Simulation summary

SiH3Cl* ⟶ SiH3* + Cl* on a 8.9 nm⁻² Cl-precovered, Si-terminated Mo3Si(110) surface, supercell area of 1.35 nm²; RPBE//rev-vdW-DF2 (remark: the layer rearranges into a higher form than its reference, and a lower one may exist; the saddle has no imaginary mode on a rigid slab; DFT didn't follow the whole path); reverse reaction barrier with respect to separately adsorbed products: 0.99 eV
a single Al adatom at an A step (with a square microfacet), with Bi in every second site of its edge, of Al(111); transition-state theory on RPBE with r²SCAN+rVV10's prefactor (remark: the same calculation in r2SCAN+rVV10 missed its lab check on barriers; the adatom is metastable, as it's lower once it enters or rearranges the surface; the added element's arrangement is assumed; the prefactor is assumed, and may be tenfold off; only a scale, as the barrier is under 3 kT); exchange rate per path for step descent at 25 °C: 1.6e+12 s⁻¹; exchange rate per path for step descent at 100 °C: 1.9e+12 s⁻¹; exchange rate per path for step descent at 250 °C: 2.3e+12 s⁻¹; exchange rate per path for step descent at 400 °C: 2.6e+12 s⁻¹
ZrCl4 on α-SiO2(0001) (quartz) with 9.7 F/nm², undissociated, 0.70 molecules/nm²; rev-vdW-DF2//r²SCAN+rVV10 (remark: not checked against measurements); E_ads (negative for stable adsorption): -0.34 eV
(0001) surface of β-Si3N4 bearing 6.0 NH2 and 6.0 NH per square nanometer, band of the antisymmetric C-H stretch of CH3 bonded to N (the lower in wavenumber of 2 such; 2 modes per cell) at the reacting site after the step N-H* + Mo(NtBu)2(NMe2)2 → N-Mo(NtBu)2(NMe2)* + HNMe2, 1.5 nm² surface cell; r²SCAN+rVV10 (remark: not checked against measurements; the product may have lower forms); per-cell infrared absorption intensity for light polarized normal to the surface: 15 km/mol